Simulation summary

We ran ωB97M-V//r2SCAN+rVV10 on the reaction O-H* + MoO2Cl2 → O-MoO2Cl* + HCl at a full inhibitor layer of (diethylamino)trimethylsilane (bound by SiMe3(NEt2) + H* → SiC3H9* + C4H11N; 2.8 per nm²) on amorphous SiO2 film surface with an areal OH density of 4.1/nm² (1.45 nm² surface unit cell) (remark: not checked against measurements; one patch of a glass that a learned potential made; the slab has a lower form) and found that its ΔETS (vs. separated reactants) is 0.68 eV, its barrier height measured from the adsorbed state is 1.21 eV, its adsorbed-product state energy with respect to the isolated reactants is -0.06 eV and its reaction energy from the separated reactants to the separated products is 0.13 eV.